Simulation summary

Cmcm CrB(010) on top of Fd-3m MgCu₂(111), lattice match 3
functional: r2SCAN+rVV10
work of separation: 3.79 J/m2
shortest nearest-neighbor distance across the interface: 2.03 Å
Φ(film) − Φ(substrate): 0.525 eV

Pm-3m RuAl(110) on top of Fd-3m PrMg₂(100), lattice match 2
functional: r2SCAN+rVV10
work of separation: 2.81 J/m2
shortest nearest-neighbor distance across the interface: 2.46 Å
Φ(film) − Φ(substrate): 1.72 eV

Pbam PbZrO3(100) on P-4m2 HgCdTe2(100) [zincblende (110)]
functional: r2SCAN+rVV10
work of separation: 0.343 J/m2
shortest nearest-neighbor distance across the interface: 2.22 Å
interface dipole Δ: -0.539 eV

F-43m ZnS(110) on top of P6₃/mmc LiO(0001), lattice match 2
functional: r2SCAN+rVV10
work of separation: 0.622 J/m2
shortest nearest-neighbor distance across the interface: 1.96 Å
interface dipole Δ: 2.02 eV

Pm-3m VIr3(110) on Pm-3m ZrRu(110)
functional: r2SCAN+rVV10
work of separation: 5.38 J/m2
shortest nearest-neighbor distance across the interface: 2.62 Å
Φ(film) − Φ(substrate): 0.467 eV

Fm-3m Pt(111) on Pnna SnWO4(010)
functional: r2SCAN+rVV10
remark: this method failed a lab check: work of separation
work of separation: 1.46 J/m2

C2/m Hf₂Te(001) on top of P4₂/ncm AuI(001)
functional: r2SCAN+rVV10
remark: this method failed a lab check: work of separation
work of separation: 0.484 J/m2

I4/mmm Y₂BiO₂(103) on top of Fddd TiSi₂(111)
functional: r2SCAN+rVV10
work of separation: 1.08 J/m2
shortest nearest-neighbor distance across the interface: 1.72 Å
Φ(film) − Φ(substrate): -0.558 eV

Fm-3m Cu(110) on Cmce BaSiN2(010)
functional: r2SCAN+rVV10
remark: this method failed a lab check: work of separation
work of separation: 0.690 J/m2

P-3m1 La₂O₃(0001) on top of P4₂/mnm MgSb₂O₆(001)
functional: r2SCAN+rVV10
work of separation: 1.70 J/m2
shortest nearest-neighbor distance across the interface: 1.95 Å
interface dipole Δ: -1.30 eV

Fm-3m PbTe(100) on top of Cmce Ba₅Sb₄(100)
functional: r2SCAN+rVV10
work of separation: 0.743 J/m2
shortest nearest-neighbor distance across the interface: 2.95 Å
interface dipole Δ: 0.0250 eV

Im-3m Li(100) on top of Cmcm HfSi₂(010)
functional: r2SCAN+rVV10
work of separation: 2.70 J/m2
shortest nearest-neighbor distance across the interface: 2.57 Å
Φ(film) − Φ(substrate): -2.36 eV

Fd-3m HfMo2(110) on R-3m NaInSe2(01-12)
functional: r2SCAN+rVV10
remark: this method failed a lab check: work of separation
work of separation: 2.48 J/m2

Fm-3m AcH₂(110) on top of C2/m BaBiO₃(10-1)
functional: r2SCAN+rVV10
remark: this method failed a lab check: work of separation
work of separation: 3.35 J/m2

P4₂/mnm TiO₂(101) on top of I4₁/amd NbBO₄(110)
functional: r2SCAN+rVV10
work of separation: 2.29 J/m2
shortest nearest-neighbor distance across the interface: 1.85 Å

Pm-3m YPt₃(100) on top of Pm-3m HoTl(100)
functional: r2SCAN+rVV10
work of separation: 5.15 J/m2
shortest nearest-neighbor distance across the interface: 2.68 Å
Φ(film) − Φ(substrate): 1.74 eV

Fm-3m TiN(100) on top of Pnma GeSe(100)
functional: r2SCAN+rVV10
remark: this method failed a lab check: work of separation
work of separation: 0.814 J/m2

C-ended W₂C(110) covered by Cr(110)
functional: r2SCAN+rVV10
work of separation: 3.73 J/m2
work of adhesion (capped at twice the metal surface energy): 3.73 J/m2
interface spacing: 1.50 Å

I4/mmm TiGa₃(001) on top of Fm-3m Al(100), lattice match 4
functional: r2SCAN+rVV10
work of separation: 2.52 J/m2
shortest nearest-neighbor distance across the interface: 2.56 Å
Φ(film) − Φ(substrate): 0.0101 eV

I-42d AgAlS₂(110) on top of P4₂/mnm ZnF₂(110)
functional: r2SCAN+rVV10
work of separation: 0.848 J/m2
shortest nearest-neighbor distance across the interface: 1.76 Å
interface dipole Δ: 0.472 eV

Pm-3m NdB₆(111) on top of Fddd Ag₂SeO₄(001)
functional: r2SCAN+rVV10
remark: this method failed a lab check: work of separation
work of separation: 1.43 J/m2

Pm-3m KZnF₃(100) on top of F-43m InP(100), lattice match 2
functional: r2SCAN+rVV10
work of separation: 1.11 J/m2
shortest nearest-neighbor distance across the interface: 2.12 Å
interface dipole Δ: 0.0515 eV

Fd-3m LuRh₂(100) on top of R-3m LiPb(11-20)
functional: r2SCAN+rVV10
work of separation: 2.25 J/m2
shortest nearest-neighbor distance across the interface: 2.58 Å
Φ(film) − Φ(substrate): 0.592 eV

LiF(110) covered by Rh(111)
functional: r2SCAN+rVV10
remark: this method failed a lab check: a work of adhesion's change between two substrates
work of separation: 0.710 J/m2
work of adhesion (capped at twice the metal surface energy): 0.714 J/m2
wetting angle: 137 degrees

P6₃/mmc MoSe₂(0001) on top of I4/mmm Cs₂HgO₂(001)
functional: r2SCAN+rVV10
work of separation: 0.237 J/m2
shortest nearest-neighbor distance across the interface: 3.68 Å
interface dipole Δ: 1.50 eV

R-3c Al₂O₃(0001) on top of Pbcn CaB₂O₄(001)
functional: r2SCAN+rVV10
work of separation: 1.00 J/m2
shortest nearest-neighbor distance across the interface: 1.80 Å
interface dipole Δ: 0.375 eV

R-3m TlBiS₂(10-14) on top of F-43m InP(110), lattice match 3
functional: r2SCAN+rVV10
work of separation: 0.749 J/m2
shortest nearest-neighbor distance across the interface: 2.57 Å
interface dipole Δ: -0.690 eV

Pm-3m LaMg(100) on Fm-3m LiF(100)
functional: r2SCAN+rVV10
remark: this method failed a lab check: work of separation
work of separation: 0.348 J/m2

P4/nmm BiOF(001) on F-43m BeS(110)
functional: r2SCAN+rVV10
work of separation: 0.670 J/m2
shortest nearest-neighbor distance across the interface: 1.58 Å
interface dipole Δ: -2.01 eV

Fm-3m Cu(111) on P42/n Ag4SiO4(101)
functional: r2SCAN+rVV10
remark: this method failed a lab check: work of separation
work of separation: 1.77 J/m2

Fm-3m Pt(100) on top of I-42d AgAlSe₂(110)
functional: r2SCAN+rVV10
remark: this method failed a lab check: work of separation
work of separation: 2.30 J/m2

Fm-3m Rh(110) on top of C2/m AlNbO₄(110)
functional: r2SCAN+rVV10
remark: this method failed a lab check: work of separation
work of separation: 1.68 J/m2